Task: estimate the LDA result for Ti5InGa2 [I4/mcm].
Answer: density of states within about 0.4 eV of the Fermi level 1.311 states/eV per atom